DFT results

r2SCAN+rVV10 run on Bi2RuTe4 [R-3m] finished: heat of formation = -0.11 eV/atom
DFT-r2SCAN run on monoclinic Hf2Zr3AlSi2N [C2/c] finished: heat of formation = -1.00 eV/atom
r2SCAN+rVV10 run on orthorhombic PN2H (100) [P212121] finished: surface energy per unit area = 1.36 J m⁻²
DFT-r2SCAN run on Tl2CuAuGe2Te6 [C2/c] finished: average volume per atom = 32.9 Å^3/atom